Simulation summary

Crystal & Symmetry & Case & Functional & Remark & Result \\
\hline
Be-Si co-doped h-BN-like GaN (12.5% Be, 12.5% Si of cation sites), constrained to be planar & - & cell and ions relaxed to zero stress, single Ga36Be6Si6N48 SQS cell & r2SCAN+rVV10 & not checked against measurements & a-axis lattice constant 3.211 angstrom; c lattice parameter 4.687 angstrom \\
tellurium-doped diamond (Fd-3m, 3.12% of C sites substituted, 5.5×10²¹ cm⁻³) & - & neutral impurities periodically arranged on sites of 3m symmetry, undoped crystal's r2SCAN cell dimensions, no spin-orbit interaction & LAK on r2SCAN geometries & not checked against measurements; another form is close in energy, and other methods may prefer it; its carriers are neither clearly free nor bound & change in VBM energy due to doping, with the host atom cores as reference 0.177 eV; unfolded spectral weight of the valence band maximum 83 %; Te contribution to the valence band maximum 11 % \\
reaction Rh(MeCp)(chd)* → Rh(cyclo[C(CH2)CHCHCHCH])(chd)* + H* on Rh(100) & - & chd: 1,3-cyclohexadiene & r2SCAN+rVV10//rev-vdW-DF2 & the same calculation in rev-vdW-DF2 missed its lab check; an adsorbed state has a lower form, perhaps behind a barrier & activation energy (Ea) relative to the adsorbed reactant state 0.31 eV \\
ZrSi2 & Cmcm & Ir on Si's site, the lowest of the inequivalent sites & optB86b-vdW on r2SCAN geometries & not checked against measurements & solution energy of Ir relative to bulk Ir and bulk Si -0.12 eV \\
4H-SiC & - & nickel replacing carbon, polytype 4H, cubic (k) C lattice site, charge state 0 & r2SCAN + T-matrix & not checked against measurements & frequency of the lowest phonon-scattering resonance, sharp or broad, determined from scattering phase shifts 4.1 THz \\
the reaction Ru(cymene)(chd)* + O* → Ru(cyclo[C(CH(CH3)2)CHCHC(CH2)CHCH])(chd)* + OH* on Ru(0001) precovered with 5.0 O per nm² & - & 1.59 nm² cell, chd: 1,3-cyclohexadiene, cymene: p-cymene & rev-vdW-DF2 & this method missed its lab check on clean surfaces' barriers; the clean surface's cell may differ in width & coverage-induced shift of the transition-state energy from its clean-surface value, both relative to the gas phase 0.85 eV \\
unfunctionalized (0001) face of hexagonal La2O3 & - & O atom (bonded to C, and to La of the surface; one of 3 alike) of intact adsorbed Mo(CO)6, 0.83 nm⁻² coverage & r2SCAN+rVV10 & a bond of the surface opens & oxygen–carbon bond length 1.15 angstrom; adsorbate–substrate bond distance d(O–La) 3.07 angstrom; vertical distance above the highest heavy atom of the adsorbate-free surface 2.3 angstrom \\
rutile TiO2 & #136 & rhenium replacing titanium, charge 0, spin 3/2, about D2h symmetry, nucleus: Re with 6 O at 2.00 Å, part of the defect and with the most spin & DFT-HSE06 & transition-metal guests' couplings missed their lab check; the orbital term is left out, and may be large & anisotropic ¹⁸⁷Re hyperfine constant b (A∥ = a + 2b) -5.21 MHz \\
theta-Al2O3 & - & hafnium–hydrogen complex (Hf_Al–H_i), charge -1, Cs symmetry, atom: the defect's H, with 2 Al, 1 Hf and 2 O as neighbours & DFT-r2SCAN & - & Einstein frequency along the stiffest axis (all other atoms fixed) 1701 cm-1; Einstein wavenumber along the intermediate principal axis (all other atoms fixed) 1467 cm-1; lowest vibrational wavenumber from the single-atom partial Hessian (all other atoms frozen) 1286 cm-1 \\
S diffusion along the coincidence interface of Cu(111) with Ta-terminated trigonal Ta2N(0001) & - & 13:9 coincidence cell, rotation angle 13.9°, Ta2N strained by -1.2% and -1.2% & DFT-PBEsol & the same calculation in r2SCAN missed its lab check; an idealized interface & Q ∥ [-101] (incl. any defect formation) 1.62 eV; Q ∥ [1-21] (incl. any defect formation) 1.62 eV; activation energy difference relative to bulk diffusion, along the easiest direction 0.00 eV; minimum Qgb plus segregation energy, relative to lattice diffusion -0.95 eV \\
diamond cubic Si & #227 & gold–chromium complex (Au_Si–Cr_i), charge state -1, S = 2, approximately Cs symmetry & DD-PBE0 on HSE06 geometries & sensitive to the k-mesh & net spin magnetization summed over all Au sites -0.08 electrons; net spin magnetization summed over all Cr sites 3.36 electrons; net spin magnetization summed over all Si sites 0.72 electrons \\
β-Si3N4 & #176 & vanadium replacing silicon, charge 0, spin 1/2, about Cs symmetry, nucleus: Si with 4 N at 1.71 to 1.74 Å, 2.96 Å from the atom with the most spin, mean of 2 alike & DD-PBE0 on HSE06 geometries & the isotropic part lacks core polarization & isotropic hyperfine constant a(²⁹Si) -20.5 MHz; axial spin-dipolar term b of the ²⁹Si A-tensor (A∥ = a_iso + 2b) -1.65 MHz \\
tetragonal BaTiO3 & P4mm & La on Ti's site & DD-RSH-CAM & the perfect host is probably unstable at 0 K; less sure for a partly filled d or f shell; this method missed its lab check & (−/+) transition level above the valence band 1.15 eV; (−/+) transition level below the conduction band 3.17 eV \\
α-cristobalite SiO2(101) with 4.9 Q3 silanols (single Si-OH) per nm² & - & reaction O-Sb(OEt)2* → O-Sb(OH)(OEt)* + CH2=CH2 (alkene elimination; following O-H* + Sb(OEt)3 → O-Sb(OEt)2* + EtOH; the grafted Sb is bonded to one O of the surface), periodic surface cell, 1.63 nm² & r2SCAN+rVV10 & not checked against measurements & activation energy Ea 2.17 eV; reverse activation energy from the adsorbed products 1.27 eV \\
the reaction Ni(CH2CHCH2)(Cp)* → Ni(CH2CHCH2)* + (Cp)* on Si-terminated NiSi2(111) precovered with 5.2 H per nm² & - & 1.15 nm² cell & harmonic transition-state theory on RPBE//rev-vdW-DF2 & DFT didn't follow the whole path; may be too fast, as any rise to the separated fragments isn't counted & log₁₀ of the forward rate constant kf (s⁻¹) at 200 °C 8.9; log₁₀ of the forward rate constant kf (s⁻¹) at 300 °C 9.8; log₁₀ of the forward rate constant kf (s⁻¹) at 400 °C 10.4; log10 of the unblocked reaction probability per gas-surface encounter at 300 °C (no blocking by the layer) -7.7 \\
alpha-GaN & - & magnesium–manganese complex (Mg_Ga–Mn_Ga), charge +1, spin 1, about Cs symmetry, nucleus: Mn with 4 N at 1.76 to 1.82 Å, part of the defect and with the most spin & r2SCAN on HSE06 geometries & transition-metal guests' couplings missed their lab check; the orbital term is left out, and may be large & ⁵⁵Mn Fermi contact parameter -57.8 MHz; dipolar part T of the ⁵⁵Mn hyperfine interaction (A∥ = a_iso + 2T) 10.6 MHz \\